First-principles data

Formula, Symmetry, Theory, Atomic volume [Å³ per atom]
MgLaNi2As2, No. 164, r2SCAN+rVV10, 17